Relaxed structures from a DFT study of V on Si's site at the perfect 60° dislocation in Si (Fd-3m)

They can include metastable forms and reference structures, such as a clean host or a free molecule. Learned potentials proposed many of the starting structures, and made any amorphous part.

The defect in the dipole's cell (Si575V, net moment 3 μB), relaxed in r2SCAN:
576
Lattice="18.2425 -18.9558 -1.0481 21.6862 18.9558 0.6063 0 0 15.3992" pbc="T T T"
Si 23.83 -0.378 -0.191
Si 25.968 0.485 -0.191
Si 17.622 -2.764 -0.063
Si 19.82 -16.201 0.015
Si 22.107 -15.4 0.026
Si 22.265 -5.911 0.048
Si 15.472 -3.604 0.007
Si 22.112 -3.545 -0.038
Si 24.318 -2.711 -0.02
Si 15.473 -15.426 0.081
Si 15.634 -13.075 0.142
Si 22.275 -13.03 0.074
Si 24.548 -12.263 0.113
Si 17.842 -12.247 0.094
Si 17.892 -9.887 0.109
Si 24.596 -9.866 0.109
Si 20.104 -9.079 0.083
Si 13.489 -6.851 0.147
Si 20.053 -6.715 0.051
Si 26.844 -6.629 0.12
Si 15.632 -5.96 0.088
Si 29.072 -3.27 0.145
Si 11.297 -3.181 0.144
Si 13.521 -9.175 0.178
Si 26.851 -9.06 0.167
Si 29.096 -5.738 0.187
Si 11.319 -9.926 0.342
Si 10.889 -0.933 0.333
Si 31.514 -2.622 0.376
Si 9.127 -6.147 0.482
Si 38.788 -0.425 0.523
Si 6.913 -6.792 0.603
Si 9.142 -3.86 0.589
Si 32.134 -0.301 0.576
Si 34.437 0.444 0.584
V 29.624 0.266 0.748
Si 4.989 -2.751 0.757
Si 34.927 2.767 0.755
Si 30.735 3.705 0.9
Si 32.987 6.712 0.884
Si 5.431 -0.414 0.973
Si 7.707 0.309 1.041
Si 1.141 0.411 0.979
Si 30.769 6.022 0.997
Si 8.398 2.62 1.135
Si 28.685 2.616 1.113
Si 28.599 9.858 1.136
Si 10.839 3.292 1.341
Si 10.84 5.748 1.295
Si 26.456 6.781 1.313
Si 13.085 9.067 1.315
Si 26.408 9.106 1.295
Si 24.305 13.056 1.347
Si 24.474 3.58 1.449
Si 17.675 5.913 1.427
Si 24.301 5.929 1.377
Si 13.092 6.639 1.357
Si 19.887 6.709 1.422
Si 19.836 9.072 1.397
Si 15.342 9.866 1.375
Si 22.048 9.875 1.37
Si 22.096 12.234 1.396
Si 15.389 12.261 1.379
Si 17.664 13.023 1.418
Si 24.457 15.41 1.421
Si 15.619 2.726 1.49
Si 22.317 2.752 1.52
Si 17.828 3.547 1.505
Si 17.827 15.392 1.473
Si 20.114 16.188 1.482
Si 13.972 -0.46 1.673
Si 20.537 -0.408 1.718
Si 27.347 -0.085 1.713
Si 16.11 0.388 1.658
Si 22.714 0.412 1.72
Si 18.757 -3.564 1.878
Si 25.577 -3.429 1.932
Si 14.373 -2.811 1.926
Si 20.941 -2.754 1.864
Si 16.52 -16.234 1.979
Si 18.758 -15.396 1.951
Si 18.933 -13.034 2.006
Si 21.173 -12.229 1.999
Si 21.228 -9.857 2.007
Si 16.796 -9.094 2.039
Si 23.467 -9.059 2.022
Si 16.739 -6.742 2.013
Si 23.437 -6.671 1.983
Si 18.923 -5.924 1.967
Si 25.675 -5.834 2.019
Si 12.361 -3.914 2.047
Si 27.83 -2.484 2.008
Si 14.576 -12.256 2.075
Si 14.612 -9.922 2.099
Si 27.975 -9.911 2.11
Si 30.23 -6.604 2.138
Si 12.43 -6.197 2.124
Si 10.229 -9.183 2.302
Si 32.52 -5.87 2.251
Si 32.64 -3.482 2.305
Si 10.226 -6.879 2.364
Si 34.987 -2.755 2.359
Si 5.864 -5.97 2.55
Si 8.122 -2.954 2.548
Si 35.492 -0.424 2.466
Si 37.765 0.385 2.463
Si 5.936 -3.642 2.65
Si 31.108 0.707 2.605
Si 33.95 3.629 2.709
Si 10.842 -0.902 2.778
Si 31.751 2.942 2.813
Si 34.057 5.951 2.788
Si 2.184 -0.401 2.904
Si 4.473 0.404 2.94
Si 8.564 -0.672 2.962
Si 4.951 2.743 2.998
Si 29.714 6.791 2.958
Si 29.693 9.1 3.025
Si 7.298 3.467 3.062
Si 7.42 5.861 3.094
Si 27.736 3.512 3.158
Si 27.593 5.89 3.153
Si 9.708 6.606 3.196
Si 11.962 9.914 3.22
Si 25.317 9.915 3.21
Si 12.146 2.625 3.32
Si 14.283 5.88 3.302
Si 16.518 6.694 3.339
Si 23.194 6.723 3.301
Si 16.481 9.074 3.308
Si 23.139 9.077 3.285
Si 18.72 9.861 3.322
Si 18.772 12.23 3.339
Si 25.348 12.245 3.255
Si 21.013 13.028 3.331
Si 18.993 2.75 3.449
Si 25.575 2.793 3.393
Si 14.392 3.496 3.379
Si 21.178 3.559 3.426
Si 21.008 5.917 3.351
Si 21.187 15.389 3.395
Si 23.432 16.216 3.373
Si 12.685 0.305 3.501
Si 17.219 -0.421 3.625
Si 19.383 0.403 3.613
Si 26.125 0.487 3.64
Si 23.946 -0.383 3.654
Si 22.116 -3.545 3.807
Si 17.634 -2.764 3.792
Si 24.332 -2.727 3.827
Si 19.821 -16.198 3.866
Si 15.48 -15.425 3.917
Si 22.104 -15.393 3.875
Si 22.274 -13.025 3.922
Si 17.845 -12.247 3.94
Si 20.104 -9.079 3.93
Si 20.054 -6.713 3.895
Si 15.64 -5.955 3.942
Si 22.268 -5.912 3.894
Si 15.488 -3.6 3.851
Si 11.218 -3.004 3.856
Si 15.636 -13.072 3.979
Si 24.547 -12.258 3.959
Si 17.892 -9.887 3.956
Si 24.597 -9.863 3.955
Si 26.852 -9.058 4.013
Si 26.848 -6.627 3.966
Si 29.099 -5.733 4.032
Si 29.104 -3.273 3.981
Si 13.543 -9.181 4.057
Si 13.512 -6.871 4.051
Si 11.337 -9.903 4.2
Si 31.539 -2.635 4.23
Si 9.134 -6.107 4.316
Si 32.211 -0.331 4.339
Si 6.921 -6.772 4.439
Si 9.133 -3.807 4.41
Si 38.798 -0.429 4.38
Si 34.494 0.408 4.406
Si 5.012 -2.751 4.623
Si 34.944 2.743 4.586
Si 33.013 6.747 4.746
Si 1.129 0.416 4.825
Si 30.794 3.801 4.793
Si 5.529 -0.425 4.863
Si 30.798 6.093 4.866
Si 7.874 0.289 4.978
Si 8.43 2.626 4.995
Si 26.461 6.771 5.05
Si 28.602 9.872 4.971
Si 10.846 5.753 5.149
Si 26.412 9.101 5.085
Si 28.713 2.927 5.232
Si 10.854 3.301 5.199
Si 24.304 5.936 5.217
Si 13.096 6.642 5.208
Si 13.088 9.069 5.165
Si 19.835 9.073 5.247
Si 15.344 9.866 5.226
Si 22.049 9.876 5.218
Si 22.097 12.237 5.246
Si 15.392 12.259 5.232
Si 24.309 13.057 5.203
Si 15.608 2.728 5.335
Si 24.454 3.587 5.298
Si 17.671 5.911 5.277
Si 19.885 6.708 5.272
Si 17.666 13.019 5.269
Si 17.834 15.385 5.326
Si 24.471 15.413 5.283
Si 20.116 16.185 5.331
Si 22.306 2.753 5.359
Si 17.824 3.543 5.353
Si 13.839 -0.502 5.495
Si 20.558 -0.409 5.542
Si 16.004 0.379 5.491
Si 22.726 0.413 5.523
Si 18.763 -3.567 5.729
Si 20.946 -2.756 5.711
Si 27.259 -0.318 5.654
Si 16.517 -16.231 5.828
Si 18.757 -15.401 5.805
Si 23.419 -6.698 5.834
Si 18.932 -5.926 5.817
Si 12.29 -3.738 5.81
Si 25.545 -3.5 5.788
Si 14.376 -2.81 5.762
Si 18.929 -13.04 5.857
Si 14.598 -12.272 5.929
Si 21.168 -12.237 5.851
Si 21.219 -9.868 5.857
Si 16.804 -9.093 5.889
Si 23.457 -9.079 5.873
Si 16.748 -6.738 5.863
Si 12.386 -6.063 5.94
Si 25.653 -5.882 5.872
Si 27.793 -2.632 5.856
Si 14.632 -9.946 5.958
Si 27.975 -9.907 5.959
Si 30.231 -6.602 5.986
Si 10.238 -9.145 6.146
Si 32.523 -5.875 6.107
Si 10.22 -6.843 6.206
Si 32.653 -3.489 6.154
Si 34.997 -2.76 6.214
Si 35.513 -0.431 6.317
Si 37.78 0.383 6.324
Si 31.406 0.649 6.29
Si 5.883 -5.967 6.401
Si 8.184 -2.955 6.419
Si 29.118 0.866 6.383
Si 5.98 -3.635 6.511
Si 34.006 3.63 6.548
Si 31.821 2.941 6.644
Si 34.078 5.955 6.636
Si 2.16 -0.398 6.74
Si 4.431 0.415 6.753
Si 4.949 2.747 6.84
Si 29.704 6.852 6.811
Si 8.763 -0.729 6.918
Si 7.296 3.482 6.902
Si 7.418 5.87 6.939
Si 29.699 9.15 6.874
Si 27.572 3.864 7.036
Si 27.505 6.149 7.014
Si 9.707 6.612 7.044
Si 25.337 9.881 7.044
Si 23.202 6.73 7.145
Si 23.144 9.082 7.132
Si 11.963 9.916 7.07
Si 25.368 12.225 7.096
Si 12.149 2.596 7.179
Si 25.552 2.791 7.227
Si 14.39 3.487 7.232
Si 14.281 5.874 7.155
Si 21.016 5.916 7.196
Si 16.516 6.69 7.19
Si 16.479 9.071 7.159
Si 18.718 9.859 7.173
Si 18.769 12.228 7.192
Si 21.009 13.026 7.182
Si 21.178 15.386 7.247
Si 23.417 16.218 7.219
Si 18.992 2.75 7.296
Si 21.177 3.556 7.273
Si 17.216 -0.417 7.436
Si 12.748 0.28 7.424
Si 19.392 0.402 7.435
Si 23.821 -0.399 7.496
Si 25.961 0.444 7.475
Si 17.626 -2.759 7.634
Si 19.825 -16.203 7.72
Si 22.109 -15.402 7.728
Si 20.049 -6.719 7.749
Si 22.26 -5.921 7.746
Si 15.477 -3.595 7.705
Si 22.105 -3.556 7.659
Si 24.313 -2.735 7.674
Si 15.487 -15.43 7.777
Si 15.64 -13.079 7.84
Si 22.274 -13.033 7.774
Si 24.548 -12.267 7.813
Si 17.845 -12.249 7.792
Si 17.892 -9.889 7.808
Si 24.594 -9.871 7.808
Si 20.102 -9.083 7.782
Si 13.5 -6.83 7.845
Si 26.842 -6.642 7.82
Si 15.642 -5.948 7.786
Si 29.094 -3.299 7.841
Si 11.297 -3.177 7.843
Si 13.542 -9.148 7.876
Si 26.85 -9.069 7.866
Si 29.096 -5.752 7.888
Si 11.342 -9.877 8.042
Si 10.888 -0.929 8.031
Si 31.537 -2.632 8.069
Si 9.127 -6.141 8.181
Si 32.229 -0.325 8.217
Si 6.912 -6.784 8.302
Si 9.142 -3.856 8.287
Si 38.799 -0.429 8.251
Si 34.504 0.399 8.256
Si 34.955 2.735 8.438
Si 4.988 -2.754 8.457
Si 30.8 3.847 8.591
Si 33.027 6.774 8.581
Si 5.427 -0.416 8.674
Si 7.703 0.307 8.741
Si 1.147 0.408 8.695
Si 30.812 6.132 8.694
Si 29.044 0.91 8.838
Si 8.396 2.619 8.834
Si 28.596 9.868 8.835
Si 28.636 3.161 8.945
Si 10.839 3.292 9.04
Si 10.839 5.748 8.994
Si 26.431 6.823 8.983
Si 13.086 9.066 9.014
Si 26.395 9.136 8.98
Si 24.309 13.046 9.039
Si 24.443 3.587 9.14
Si 17.677 5.915 9.125
Si 24.29 5.939 9.072
Si 13.092 6.639 9.057
Si 19.89 6.71 9.118
Si 19.838 9.074 9.096
Si 15.344 9.861 9.079
Si 22.051 9.877 9.066
Si 22.097 12.235 9.094
Si 15.392 12.254 9.087
Si 17.666 13.019 9.124
Si 24.458 15.403 9.118
Si 15.621 2.728 9.188
Si 22.296 2.751 9.216
Si 17.829 3.549 9.203
Si 17.833 15.386 9.186
Si 20.118 16.185 9.19
Si 13.974 -0.455 9.371
Si 20.523 -0.412 9.408
Si 27.172 -0.287 9.429
Si 16.113 0.391 9.356
Si 22.693 0.409 9.402
Si 18.753 -3.566 9.576
Si 25.537 -3.492 9.635
Si 14.376 -2.806 9.625
Si 20.936 -2.758 9.561
Si 16.519 -16.239 9.682
Si 18.756 -15.401 9.655
Si 18.928 -13.039 9.708
Si 21.167 -12.237 9.7
Si 21.219 -9.868 9.708
Si 16.797 -9.096 9.738
Si 23.456 -9.077 9.723
Si 16.738 -6.743 9.712
Si 23.418 -6.697 9.684
Si 18.922 -5.926 9.666
Si 25.652 -5.878 9.72
Si 12.364 -3.905 9.746
Si 27.776 -2.6 9.693
Si 14.578 -12.26 9.771
Si 14.613 -9.923 9.797
Si 27.972 -9.916 9.811
Si 30.226 -6.614 9.839
Si 12.436 -6.187 9.823
Si 10.238 -9.16 10.004
Si 32.515 -5.876 9.957
Si 32.629 -3.488 10.004
Si 31.138 0.715 10.019
Si 10.23 -6.861 10.066
Si 34.976 -2.758 10.067
Si 8.123 -2.954 10.249
Si 35.464 -0.425 10.192
Si 37.746 0.382 10.187
Si 5.865 -5.97 10.253
Si 5.937 -3.642 10.351
Si 33.96 3.618 10.373
Si 10.843 -0.899 10.476
Si 31.756 2.941 10.458
Si 34.059 5.949 10.476
Si 2.186 -0.406 10.617
Si 4.474 0.401 10.647
Si 8.565 -0.671 10.661
Si 4.951 2.74 10.701
Si 29.718 6.831 10.665
Si 29.699 9.132 10.73
Si 7.297 3.465 10.763
Si 7.418 5.858 10.794
Si 27.604 3.768 10.932
Si 27.537 6.08 10.892
Si 9.707 6.603 10.897
Si 11.961 9.907 10.922
Si 25.315 9.917 10.916
Si 12.147 2.626 11.02
Si 14.285 5.88 11.002
Si 16.521 6.692 11.041
Si 23.188 6.732 10.999
Si 16.483 9.072 11.011
Si 23.136 9.083 10.984
Si 18.723 9.859 11.025
Si 18.774 12.228 11.044
Si 25.348 12.246 10.957
Si 21.016 13.026 11.035
Si 25.535 2.807 11.079
Si 14.394 3.496 11.079
Si 21.171 3.56 11.128
Si 21.006 5.918 11.05
Si 21.188 15.387 11.103
Si 23.434 16.209 11.077
Si 12.688 0.306 11.2
Si 18.989 2.75 11.15
Si 17.219 -0.421 11.325
Si 23.883 -0.387 11.347
Si 19.382 0.404 11.312
Si 26.035 0.493 11.329
Si 22.103 -3.551 11.508
Si 17.635 -2.763 11.493
Si 24.314 -2.73 11.525
Si 19.816 -16.201 11.57
Si 15.463 -15.432 11.61
Si 22.1 -15.396 11.577
Si 22.27 -13.029 11.623
Si 17.838 -12.252 11.641
Si 20.1 -9.083 11.631
Si 20.049 -6.718 11.597
Si 15.643 -5.953 11.643
Si 22.261 -5.918 11.595
Si 15.489 -3.599 11.551
Si 11.219 -3 11.557
Si 15.627 -13.077 11.678
Si 24.543 -12.264 11.66
Si 17.888 -9.891 11.658
Si 24.591 -9.871 11.657
Si 26.846 -9.07 11.715
Si 26.833 -6.645 11.669
Si 29.081 -5.757 11.733
Si 29.062 -3.308 11.681
Si 13.549 -9.177 11.755
Si 13.515 -6.868 11.75
Si 11.343 -9.894 11.897
Si 31.475 -2.644 11.909
Si 9.136 -6.102 12.021
Si 31.962 -0.3 11.998
Si 6.924 -6.767 12.146
Si 9.135 -3.803 12.113
Si 38.778 -0.428 12.098
Si 34.338 0.421 12.08
Si 5.015 -2.753 12.325
Si 34.919 2.736 12.268
Si 33.025 6.757 12.436
Si 1.117 0.413 12.534
Si 30.839 3.814 12.459
Si 5.536 -0.427 12.565
Si 30.813 6.105 12.556
Si 7.879 0.288 12.679
Si 8.432 2.626 12.696
Si 28.603 9.878 12.684
Si 28.705 3.1 12.848
Si 10.846 5.752 12.849
Si 26.435 6.828 12.821
Si 26.401 9.143 12.821
Si 10.856 3.3 12.899
Si 24.291 5.951 12.918
Si 13.097 6.641 12.909
Si 13.087 9.067 12.866
Si 19.837 9.07 12.95
Si 15.344 9.864 12.928
Si 22.05 9.874 12.922
Si 22.099 12.234 12.949
Si 15.39 12.259 12.935
Si 24.312 13.051 12.909
Si 15.608 2.726 13.037
Si 24.441 3.604 12.998
Si 17.673 5.908 12.979
Si 19.886 6.706 12.975
Si 17.664 13.021 12.973
Si 17.823 15.389 13.033
Si 24.475 15.408 12.986
Si 20.109 16.185 13.037
Si 22.299 2.756 13.065
Si 17.824 3.541 13.057
Si 13.84 -0.503 13.196
Si 20.548 -0.408 13.249
Si 16.006 0.377 13.193
Si 22.711 0.416 13.237
Si 27.159 -0.295 13.32
Si 18.761 -3.568 13.431
Si 20.943 -2.755 13.415
Si 16.493 -16.231 13.527
Si 18.742 -15.404 13.504
Si 23.418 -6.695 13.535
Si 18.93 -5.927 13.519
Si 12.29 -3.741 13.511
Si 25.535 -3.486 13.488
Si 14.376 -2.812 13.463
Si 18.923 -13.041 13.557
Si 14.59 -12.276 13.629
Si 21.164 -12.238 13.551
Si 21.218 -9.868 13.558
Si 16.8 -9.095 13.591
Si 23.456 -9.077 13.573
Si 16.746 -6.741 13.564
Si 12.386 -6.067 13.641
Si 25.651 -5.872 13.572
Si 27.777 -2.602 13.55
Si 14.627 -9.951 13.659
Si 27.973 -9.909 13.66
Si 30.224 -6.602 13.687
Si 10.239 -9.153 13.847
Si 32.512 -5.863 13.801
Si 32.62 -3.468 13.841
Si 10.221 -6.849 13.908
Si 34.965 -2.747 13.911
Si 28.911 1.061 13.929
Si 35.393 -0.402 14.004
Si 37.708 0.39 14.019
Si 31.264 0.695 14.033
Si 5.883 -5.966 14.107
Si 8.185 -2.955 14.122
Si 5.982 -3.635 14.214
Si 34.002 3.626 14.233
Si 31.814 2.951 14.341
Si 34.068 5.949 14.332
Si 2.166 -0.399 14.437
Si 4.436 0.415 14.451
Si 4.95 2.747 14.54
Si 29.714 6.832 14.517
Si 8.766 -0.73 14.619
Si 7.298 3.482 14.603
Si 7.418 5.87 14.639
Si 29.704 9.134 14.577
Si 27.521 6.12 14.744
Si 9.707 6.611 14.745
Si 27.639 3.824 14.807
Si 23.143 9.08 14.838
Si 11.961 9.915 14.771
Si 25.333 9.892 14.778
Si 25.366 12.232 14.813
Si 12.149 2.594 14.879
Si 25.568 2.814 14.907
Si 14.39 3.486 14.933
Si 14.281 5.872 14.855
Si 21.014 5.914 14.903
Si 16.516 6.688 14.891
Si 23.2 6.728 14.856
Si 16.479 9.069 14.859
Si 18.718 9.857 14.874
Si 18.77 12.225 14.891
Si 21.01 13.024 14.882
Si 21.18 15.384 14.945
Si 23.418 16.217 14.917
Si 18.993 2.748 15.001
Si 21.179 3.555 14.983
Si 17.215 -0.42 15.141
Si 12.748 0.278 15.125
Si 19.392 0.4 15.145
